Computed values

Compound; Symmetry; Method; Remark; Result
B1 LaTe; -; PBEsol; without LO-TO splitting; maximum zone-center phonon frequency (no LO-TO splitting) 157 1/cm
Ba3Sr3Pb2S2; P-4m2; PBE; -; "a-axis length 5.899 Å; lattice parameter c 11.75 Å; density ρ 4.685 g/cc; average nearest-neighbour interatomic distance 3.161 Å"